Compound & Theory & Remark & Result \\
\hline
reaction Al(N(CH3)2)(CH3)2* → Al(CH3)2* + N(CH3)2* on Mo(110) & RPBE//rev-vdW-DF2 & this method puts whole depositions too far uphill & energy of reaction with all species adsorbed separately -0.15 eV \\
gas-phase reaction Al(NH2)(NMe2)2 → Al(NH2)(NMe2) + NMe2 & ωB97M-V//PBE0-D3(BJ) & not checked against measurements & DH_298 (bond dissociation enthalpy) 393.8 kJ mol⁻¹; Gibbs free energy of reaction at 298 K and 1 bar 335 kJ mol⁻¹; Gibbs free energy of reaction at 500 K and 1 bar 295 kJ mol⁻¹; Gibbs free energy of reaction at 700 K and 1 bar 256 kJ mol⁻¹ \\